Calculated properties

ordered MgTe0.5Se0.5 (space group R3m, No. 160), temperature: 300, mass of: Mg, mass: 65.4 by Boltzmann equation in r2SCAN+rVV10, with Mg's mass set to 65.4 => directionally averaged κL at 300 K from the r2SCAN phonon BTE with one element's mass altered 9.00 W/(m K), largest eigenvalue of κ_lat (r2SCAN, phonon BTE, T = 300 K, one element's mass altered) 9.57 W/(m K), lattice thermal conductivity along the least conductive direction at 300 K (BTE, r2SCAN, one element's atomic mass modified) 7.87 W/(m K), κ_lat anisotropy ratio (max/min) at 300 K from the r2SCAN phonon BTE with mass substitution on a single element 1.22, direction-averaged κL at 300 K without isotope scattering (r2SCAN phonon BTE, modified atomic mass for one element) 9.38 W/(m K), average frequency-normalised phonon broadening at 300 K from Boltzmann transport in r2SCAN with a modified mass for one element 0.97 %
ReOs3(1 1 1) surface (space group Pm-3m, No. 221) by r2SCAN => WF 5.20 eV
Be4WO7 (space group F-43m, No. 216) by r2SCAN => mean atomic volume 9.1 Å³ per atom
Fe8Al (space group I4/mmm, No. 139) by r2SCAN => formation energy per atom -0.06 eV/atom